Calculations on Sr4ZrO6 [R-3c, No. 167] with PBE (remark: doubtful: it includes the strain energy of another functional's geometry) yield a formation energy per atom of -2.90 eV per atom.